Calculated properties

Crystal	Space group	Case	Functional	Lowest optical phonon at the zone centre (negative if imaginary) [cm⁻¹]
trigonal WSTe	P-3m1	-2.25% biaxial strain in the (0001) plane	SevenNet-0+D3(BJ) (machine-learned potential)	24.21